Calculated properties

Ga2B3N3P2 (I-4m2, no. 119); PBEsol (remark: doubtful: it relaxed to a cell whose proportions differ from the given one's by over 8%); formation energy -0.2 eV/atom
HfMnCoSn (F-43m, no. 216); PBEsol; elastic constant C44 103.2 GPa; Poisson's ratio (Hill average) 0.270; longitudinal speed of sound in a polycrystal 5.280 km/s; transverse speed of sound in a polycrystal 2.966 km/s; elastic Debye temperature 401.9 K
CuGa2Te4 (P-42m, no. 111); PET-OMAD-S (machine-learned potential); formation energy -0.2 eV/atom
K2SBr3F3 (Fmm2, no. 42); HSE06; volume 28 Å³/atom
Hf2Sn (I4/mmm), +1.5% biaxial strain in the (001) plane; MACE-MPA-0 (machine-learned potential); energy relative to the unstrained cell 4.678 meV/atom; mean in-plane stress, positive in tension 2.259 GPa
Ta2ReS4Se2 (P3m1, no. 156); LDA; density of states within about 0.2 eV of the Fermi level 0.767 states/eV per atom; largest spin moment on one atom 0.000 μB; spin polarisation near the Fermi level 5.97 %
AlB4N5 (I-4m2), -1% biaxial strain in the (100) plane; PBEsol; volume 7 Å³/atom
Mn2Zr2CSi2 (I4/mmm, no. 139); HSEsol (remark: doubtful); volume 15 Å³/atom
AgScS2 (P3m1, no. 156); B3LYP; calculated band gap 3.1 eV
CsRbCa2Sb2 (P4mm); PBEsol; volume 41 Å³/atom
Sr4Li4AsPBi2 (P-6m2, no. 187); PET-MAD-S 1.6 (machine-learned potential); shear modulus (Hill average) 29.06 GPa; Young's modulus (Hill average) 68.72 GPa; Poisson's ratio (Hill average) 0.182; longitudinal speed of sound in a polycrystal 3.965 km/s; transverse speed of sound in a polycrystal 2.471 km/s; elastic Debye temperature 272.9 K
AlBiO3 (C2/m, no. 12), +2% equibiaxial strain in (001), other strain components zero; r²SCAN+D3(BJ); electron effective mass 0.74 m_e
15R-SiC (R3m), -0.8% uniaxial strain along [1-100]; PBEsol; calculated smallest direct gap 3.133 eV [observed: unstrained SiC (cubic, F-43m): smallest direct gap = 6.0 eV (300 K)]
calcium metavanadate (P-31m, no. 162); PBEsol+DMFT; largest lasting moment of a d shell in the paramagnet 0.000 μB; largest instantaneous moment of a d shell 1.438 μB
plutonium arsenide (Fm-3m, no. 225); MACE-MPA-0 (machine-learned potential); shear modulus (Hill average) 46.15 GPa; Young's modulus (Hill average) 114.1 GPa; elastic constant C11 199.3 GPa; elastic constant C12 8.27 GPa; elastic constant C44 27.03 GPa; Poisson's ratio (Hill average) 0.236
MnNi5Ga2 (I4/mmm); PBEsol (remark: not the ground state); density of states within about 0.2 eV of the Fermi level 0.689 states/eV per atom; spin polarisation near the Fermi level -23.41 %; largest spin moment on one atom 3.405 μB; magnetocrystalline anisotropy (positive for an easy axis) 0.024 meV/atom; magnetocrystalline anisotropy per volume (positive for an easy axis) 0.335 MJ/m³; orbital moment of the most magnetic element 0.015 μB